## the reaction H2* → 2 H* on Mo(110) precovered with 12.5 CO per nm², 1.12 nm² cell
optB88-vdW//rev-vdW-DF2 results
remark: not checked against measurements
ΔE of reaction with adsorbates at infinite separation: -0.14 eV

## the reaction CHNH* → HCN* + H* on Si-terminated hexagonal MoSi2(10-11)
optB88-vdW//rev-vdW-DF2 results
remark: not checked against measurements
ΔE of reaction with adsorbates at infinite separation: 0.01 eV

## clean copper (111) surface, reaction thiophene → C4H3S* + H* (by C-H scission), surface cell area 0.88 nm²
r2SCAN+rVV10 results
remark: not checked against measurements
reaction energy to the adsorbed products relative to the separated reactants (annealed surface): -0.59 eV

## CH₂CNC* dissociation into CH₂C* and CN* on Ru(0001)
optB88-vdW//rev-vdW-DF2 results
remark: not checked against measurements
ΔE of reaction with adsorbates at infinite separation: -0.78 eV

## breakdown of Al(C$_{2}$H$_{5}$)$_{2}$Cl already adsorbed on Al/Co-terminated CoAl(110) into Al(C$_{2}$H$_{5}$)Cl* and C$_{2}$H$_{5}$*
r2SCAN+rVV10//rev-vdW-DF2 results
remark: this method puts whole depositions too far uphill; the slab's lower magnetic state isn't used
ΔE of reaction with adsorbates at infinite separation: -0.72 eV

## clean tungsten (110) surface, reaction Mo(CO)6 → Mo(CO)5* + CO* at a full inhibitor layer of benzenethiol (bound by PhSH → C6H5* + S* + ½ H2; 2.0 per nm²), less one molecule per cell,, surface cell area 1.48 nm²
r2SCAN+rVV10 results
remark: not checked against measurements; other bonds change too
E(adsorbed products) − E(separated reactants): -4.81 eV

## clean (100)-oriented TiN surface, reaction Ru(EtCp)(dmpd) → Ru(dmpd)* + EtCp* (Ru(EtCp)(dmpd) = (2,4-dimethylpentadienyl)(ethylcyclopentadienyl)ruthenium) at a full inhibitor layer of trimethoxy(propyl)silane (bound by Si(nPr)(OMe)3 → SiC5H13O2* + CH3O*; 1.7 per nm²), surface cell area 1.78 nm²
r2SCAN+rVV10 results
remark: not checked against measurements; a product has no bond to the surface, and might desorb; a spectator ligand has slipped on or left its metal
E(adsorbed products) − E(separated reactants): 1.25 eV

## reaction SiH* → H* + Si* on Si/Ti-terminated C54-TiSi2(131) (axes a < b < c)
r2SCAN+rVV10//rev-vdW-DF2 results
remark: not checked against measurements
ΔE of reaction with adsorbates at infinite separation: -0.04 eV